We ran r2SCAN+rVV10 on CsHgSiTe3 (space group C2/m) and found that its formation energy from the elements is -0.49 eV atom⁻¹.
We ran PBE0 on SrBeO2 (space group R-3c) and found that its formation energy from the elements is -2.83 eV atom⁻¹.
When LiPdH (space group P4/mmm) is calculated with r2SCAN meta-GGA, the formation energy from the elements is -0.42 eV atom⁻¹.
We ran r2SCAN meta-GGA on MgTi2O2(PO4)2 (space group P-1) and found that its formation energy from the elements is -2.87 eV atom⁻¹.
We ran r2SCAN meta-GGA on Hf6RuBe22 (space group Fm-3m) and found that its formation energy from the elements is -0.24 eV atom⁻¹.
When CuTh2PN2 (space group P63/mmc) is calculated with r2SCAN meta-GGA, the formation energy from the elements is -1.60 eV atom⁻¹.
We ran r2SCAN meta-GGA on ScNiAl5 (space group P4/mmm) and found that its formation energy from the elements is -0.51 eV atom⁻¹.
We ran r2SCAN meta-GGA on Ar2BiScF6 (space group Fm-3m) and found that its formation energy from the elements is -2.67 eV atom⁻¹.
When TlInPb2 (space group P4/mmm) is calculated with r2SCAN meta-GGA, the formation energy from the elements is 0.01 eV atom⁻¹.
When SrZrPt (space group F-43m) is calculated with r2SCAN meta-GGA, the formation energy from the elements is -0.22 eV atom⁻¹.
When Nb2Pd2Ga (space group I4/mmm) is calculated with r2SCAN meta-GGA, the formation energy from the elements is -0.41 eV atom⁻¹.
When BaLa2O4 (space group Pnma) is calculated with r2SCAN meta-GGA, the formation energy from the elements is -3.43 eV atom⁻¹.
We ran r2SCAN+U on Li3UO4 (space group C2/m) and found that its formation energy from the elements is -2.76 eV atom⁻¹.
We ran r2SCAN+rVV10 on NaSnP (space group R3m) and found that its formation energy from the elements is -0.38 eV atom⁻¹.
When LiSn2Sb2Te (space group R-3m) is calculated with r2SCAN meta-GGA, the formation energy from the elements is -0.29 eV atom⁻¹.
When Au2AgAl (space group Fm-3m) is calculated with r2SCAN meta-GGA, the formation energy from the elements is -0.19 eV atom⁻¹.
We ran DFT (PBEsol) on Th3PbSb2 (space group P-3m1) and found that its formation energy from the elements is -0.68 eV atom⁻¹.
When BaZnOS (space group Cmcm) is calculated with r2SCAN+rVV10, the formation energy from the elements is -2.10 eV atom⁻¹.
When KW3O9 (space group P6/mmm) is calculated with r2SCAN meta-GGA, the formation energy from the elements is -2.36 eV atom⁻¹.
When Lu2GeI2 (space group R-3m) is calculated with vdW-DF3-opt2, the formation energy from the elements is -1.16 eV atom⁻¹.
When Pb2YTaO6 (space group Fm-3m) is calculated with r2SCAN meta-GGA, the formation energy from the elements is -2.52 eV atom⁻¹.
When Li2Hg2In (space group I4mm) is calculated with DFT (PBE), the formation energy from the elements is -0.30 eV atom⁻¹.
We ran r2SCAN meta-GGA on CsKCdSiS4 (space group I-4) and found that its formation energy from the elements is -1.16 eV atom⁻¹.
When Sr2Cu2Br (space group P-6m2) is calculated with r2SCAN meta-GGA, the formation energy from the elements is -0.79 eV atom⁻¹.